* bare C54-TiSi2(001), surface Ti atom (bonded to 8 Si, and to N of the adsorbate; 0.1 Å above the adsorbate-free surface's top heavy atom; one of 2 alike) beside intact adsorbed Hf(NMe2)4, coverage 0.64 per nm²: r2SCAN on r2SCAN+rVV10 geometries (remark: the thin slab distorts; the surface is metastable, as it has a lower form) Bader charge of Ti (ground state) 1.41 e, Bader charge of Ti (with the core hole, counting its charge) 1.00 e
* amorphous oxide with a metal composition of In:Ga:Zn = 2:1:2, H that isn't a hydroxyl's at an O vacancy holding one H (charge 0; with one electron trapped on metals): DFT (r2SCAN) (remark: not checked against measurements; a learned potential made the glass; such forms are almost never the stable ones; most sites may ionize in a larger cell) isotropic ¹H hyperfine coupling (mean over 5 sites) 60 MHz, isotropic ¹H hyperfine coupling (lowest of 5 sites) -3 MHz, isotropic ¹H hyperfine coupling (highest of 5 sites) 114 MHz, scatter (1σ) of the isotropic ¹H hyperfine coupling (over 5 sites) 49 MHz